crystal & symmetry & system & theory & remark & specific surface energy [J/m^2] \\
\hline
Ge₂STe & #11 & (100) facet, thickness t = 17.3 Å & LDA & doubtful: it includes the strain energy of another functional's geometry & 0.14 \\
Zr₂PdGa intermetallic & #123 & (110) facet, thickness t = 10.7 Å & GGA-PBEsol & - & 1.70 \\
MgAgSn & F-43m & (110) surface, 18.2 Å film & r²SCAN & - & 0.83 \\
Y₆N₅F & #12 & (010) facet, thickness t = 15.5 Å & AM05 & doubtful: it includes the strain energy of another functional's geometry & 2.77 \\
Mg₃SSe₂ & #9 & (010) facet, thickness t = 6.2 Å & LDA & doubtful: it includes the strain energy of another functional's geometry & 0.70 \\
vanadium molybdenum boride (VMo₂B₂) & #127 & (101) facet, thickness t = 6.9 Å & r2SCAN+SOC & doubtful: it includes the strain energy of another functional's geometry & 3.69 \\
NbCoAl intermetallic & #62 & (100) facet, thickness t = 6.0 Å & HSE06 & doubtful: it includes the strain energy of another functional's geometry & 2.54 \\
CuAsO4 & I41md & (110) surface, 9.0 Å film & r2SCAN+D3(BJ) & doubtful: it includes the strain energy of another functional's geometry & 0.72 \\
VPd intermetallic & #62 & (110) facet, thickness t = 7.9 Å & HISS & doubtful: it includes the strain energy of another functional's geometry & 1.72 \\
Pd8AgZn2 & C2/m & (100) surface, 6.5 Å film & optPBE-vdW & doubtful: it includes the strain energy of another functional's geometry & 1.54 \\
YZr2N3 & I4/mmm & (001) surface, 13.9 Å film & LDA & doubtful: it includes the strain energy of another functional's geometry & 1.92 \\
TaW₃Mo₄ intermetallic & #71 & (010) facet, thickness t = 4.5 Å & PET-MAD-S 1.6 (machine-learned potential) & - & 3.06 \\
BaRhTeO6 & P312 & (11-20) surface, 10.5 Å film & WC & doubtful: it includes the strain energy of another functional's geometry & 1.03 \\
Hf2Pd2Au & Cmcm & (110) surface, 9.3 Å film & optB88-vdW & doubtful: it includes the strain energy of another functional's geometry & 2.01 \\
pyrite-type PbO₂ & - & (110) facet, thickness t = 5.7 Å & r²SCAN & - & 1.14 \\
nickel tantalum oxide (NiTaO₄) & #109 & (110) facet, thickness t = 4.6 Å & r²SCAN & - & 1.07 \\